At the ωB97M-V//r2SCAN+rVV10 level, the reaction H* + H* → H2(g) (recombinative desorption) at two top atoms that face each other across a trough (In-H and As-H) on otherwise bare InAs(110) (1.57 nm² slab cell) (remark: r2SCAN+rVV10 missed its lab check on barriers) shows an activation barrier of 0.99 eV and a reverse barrier (from the adsorbed products) of 1.43 eV.
According to HSE06-D3(BJ)//r2SCAN+rVV10, the reaction H2O(g) + CH3* → OH* + CH4(g) (exchange with a surface group; the molecule's H atom bonds to the surface group's C atom, and the rest of the molecule stays on the surface) at a surface In atom on otherwise clean InN(10-10) (a neighbouring N bears H, 1.61 nm² cell) (remark: not checked against measurements) has an activation barrier (from the adsorbed state) of 0.94 eV, a transition-state energy (relative to the separated reactants) of 0.09 eV and a reverse barrier (from the adsorbed products) of 0.90 eV.
At the HSE06-D3(BJ)//r2SCAN+rVV10 level, the etch step *InF3 + *O + HF(g) + HF(g) → *InF3-F + *O-H + HF(g) (HF splitting its H-F bond over InF3 and O, with a second HF as the proton's relay) on fluorinated (111) surface of bixbyite In2O3 (10.1 F per nm²) (at a site with one In that starts bonded to O at 2.09, O at 2.17, O at 2.29, F at 2.11, F at 2.16 and F at 2.24 Å, 1.78 nm² cell) (remark: not checked against measurements; a higher saddle may lie on the way; a lower path may exist; a surface atom is also pulled from its site; the saddle covers only a later part of the step; the surface has many forms, and lower ones may exist) shows an activation barrier (from the adsorbed state) of 1.25 eV, a transition-state energy (relative to the separated reactants) of -0.01 eV and an overall barrier (largest rise from any state to a later one, desorption included) of 1.25 eV.
According to RPBE//r2SCAN+rVV10, the reaction OH* + MeOH → OMe* + H2O (surface group's replacement) on hydroxylated bixbyite Y2O3(111), with 3.1 bridging OH per nm² (periodic cell with a 1.94 nm² cross section) (remark: not checked against measurements; the product isn't quite the equation's) has an activation barrier (from the adsorbed state) of 0.39 eV, a transition-state energy (relative to the separated reactants) of -0.16 eV, a reverse barrier (from the adsorbed products) of 0.31 eV and an overall barrier (largest rise from any state to a later one, desorption included) of 0.73 eV.
According to RPBE//r2SCAN+rVV10, the reaction TiCl3* → TiCl2* + Cl* (further dissociation; following TiCl4 → TiCl3* + Cl*; the grafted Ti is bonded to seven Co of the surface) on Co(0001) clean surface (0.84 nm² slab cell) (remark: not checked against measurements) has an activation barrier of 0.54 eV and a reverse barrier of 0.11 eV.
According to r2SCAN+rVV10, the etch step (*O)3SiF + HF(g) → (*O)2SiF2 + *OH (HF breaking the Si-O back bond, with a neighbouring group of the surface as the proton's relay) on α-quartz SiO2(10-10) with 7.6 vicinal silanols per nm² (periodic slab with a lateral area of 1.31 nm²) (remark: this method missed its lab check on barriers) has an activation barrier (from the adsorbed state) of 1.71 eV, a transition-state energy (relative to the separated reactants) of 0.96 eV and a reverse barrier of 1.42 eV.
According to HSE06-D3(BJ)//r2SCAN+rVV10, the etch step SF6(g) → 2 F (each on 1 Si) + SF4 (near the surface, with no covalent bond to it), with the surface's Si-Si parted (SF6 breaking its S-F bond) on Si(111)-(2×2) in the adatom/rest-atom reconstruction, adsorbate-free (lateral cell area of 1.54 nm²) (remark: not checked against measurements) has an activation barrier (from the adsorbed state) of 0.97 eV, a transition-state energy (relative to the separated reactants) of 0.70 eV, a reverse barrier of 4.95 eV and an overall barrier (largest rise from any state to a later one) of 0.97 eV.
According to HSE06-D3(BJ)//r2SCAN+rVV10 with a ωB97M-V cluster correction, the etch step I2(g) → I (on its neighbour I) + I (on the site's own Ge), with the surface's Ge-I parted (the first reaction of I2 near the Ge-Ge back bond of (*Ge)GeI3; once the site has reacted with 2 HI) on H-terminated Ge(111) with one H per top-layer Ge atom (lateral cell area of 1.25 nm²) (remark: r2SCAN+rVV10 missed its lab check on barriers; another bond may react more easily) has an activation barrier (from the adsorbed state) of 1.22 eV and a transition-state energy (relative to the separated reactants) of 0.60 eV.
At the RPBE//r2SCAN+rVV10 level, the ligand transfer F* + BCl3 → Cl* + BFCl2, which hands Cl to a top Sn atom (originally bonded to 6 F; already with 2 Cl in place of as many F) on SnF4(001) (1.65 nm² cell) (remark: r2SCAN+rVV10 missed its lab check on barriers) shows an activation barrier (from the adsorbed state) of 0.77 eV, a transition-state energy (relative to the separated reactants) of 0.91 eV and a reverse barrier (from the adsorbed products) of 0.27 eV.
According to RPBE//r2SCAN+rVV10, the reaction O-H* + Si2Cl6 → O-Si(SiCl3)Cl2* + HCl (first ligand exchange; SiCl3 = trichlorosilyl) on 4H-SiC(0001) with every top-layer Si capped by one OH (periodic cell with a 0.98 nm² cross section) (remark: r2SCAN+rVV10 missed its lab check on barriers; on the hexagonally stacked one of this polytype's two terraces) has an activation barrier (largest rise from a minimum to a saddle) of 2.53 eV, a transition-state energy (relative to the separated reactants) of 2.88 eV, a reverse barrier (largest rise from a minimum to a saddle) of 1.48 eV and an overall barrier (largest rise from any state to a later one, desorption included) of 2.88 eV.
According to RPBE//r2SCAN+rVV10, the reaction O-H* + (O)2AlEt* → (O)3Al* + C2H6 (later ligand exchange; following O-H* + AlEt3 → O-AlEt2* + C2H6 and then O-H* + O-AlEt2* → (O)2AlEt* + C2H6; the grafted Al is bonded to two O and one OH of the surface) on hydroxylated α-Al2O3(0001), with 15.3 bridging OH per nm² (1.37 nm² cell) (remark: r2SCAN+rVV10 missed its lab check on barriers) has an activation barrier of 1.11 eV and a reverse barrier (from the adsorbed products) of 1.51 eV.
According to r2SCAN+rVV10, the etch step XeF2(g) → 2 F (each on 1 Ta) + Xe (near the surface, with no covalent bond to it) (XeF2 breaking its Xe-F bond) on bare cubic TaN(100), distorted (lateral cell area of 1.54 nm²) (remark: not checked against measurements; no saddle was found; the ideal slab's distortion is peculiar to this cell) has an activation barrier (from the start of the path) of 0.00 eV.
According to HSE06-D3(BJ)//r2SCAN+rVV10, the etch step (*N)3SiF + HF(g) → (*N)2SiF2 + *NH (HF breaking the Si-N back bond, with a neighbouring group of the surface as the proton's relay) on amorphous Si3N4 with 4.3 NH2 and 4.3 NH per nm² (at the Si that starts bonded to F at 1.60, N at 1.73, N at 1.76 and N at 1.78 Å, whose 1.78 Å bond breaks, 1.16 nm² cell) (remark: r2SCAN+rVV10 missed its lab check on barriers; a higher saddle may lie on the way; its edge-sharing tetrahedra may be unusually reactive; one patch of a glass that a learned potential made; one site of one small amorphous model; the surface is metastable, as it has a lower form) has an activation barrier (from the adsorbed state) of 1.59 eV, a transition-state energy (relative to the separated reactants) of 0.81 eV and a reverse barrier of 2.74 eV.
According to HSE06-D3(BJ)//r2SCAN+rVV10, the ligand transfer O* + TaF5 → O-TaF4* + F*, which hands F to a top Zn atom (originally bonded to 3 O) on bare (10-10) face of hexagonal wurtzite ZnO (lateral cell area of 1.34 nm²) (remark: not checked against measurements; a higher saddle may lie on the way; the saddle may be that of another motion) has an activation barrier (from the adsorbed state) of 0.95 eV, a transition-state energy (relative to the separated reactants) of -2.07 eV and a reverse barrier of 0.02 eV.
At the RPBE//r2SCAN+rVV10 level, the reaction O-H* + BH3 → O-BH2* + H2 (first ligand exchange) on hydroxylated monoclinic HfO2(-111) surface bearing 2.3 terminal OH and 2.3 bridging OH per nm² (periodic cell with a 1.31 nm² cross section) (remark: r2SCAN+rVV10 missed its lab check on barriers; other bonds change too) shows an activation barrier (from the adsorbed state) of 0.54 eV, a transition-state energy (relative to the separated reactants) of -0.69 eV and a reverse barrier (from the adsorbed products) of 0.99 eV.
At the rev-vdW-DF2//r2SCAN+rVV10 level, the etch step (*Ge)2(*SiCl)GeCl → the surface without it + GeCl2(g) (GeCl2 leaving, with its neighbour's Cl; once the site has reacted with 1 Cl2) on bare Si0.5Ge0.5(100) with buckled dimers (p(2×2)) (periodic slab with a lateral area of 1.22 nm²) (remark: r2SCAN+rVV10 missed its lab check on barriers; for the first to leave a perfect terrace; one random arrangement of the alloy; the products lie above the transition state; the saddle covers only part of the step; the saddle may be that of another motion) shows an activation barrier of 2.27 eV and an overall barrier (largest rise from any state to a later one, desorption included) of 3.99 eV.